Calculated properties

Formula  Symmetry  Case  Functional  Result
monoclinic ordered NbHfS₃.₅Te₀.₅  #6  -  rVV10  ΔH_f -1.18 eV per atom
trigonal Pb₅SnSe₆  #164  ε_biax = +3% in the (112̄0) plane  SevenNet-0 (machine-learned potential)  V/N 30.7 Å³/atom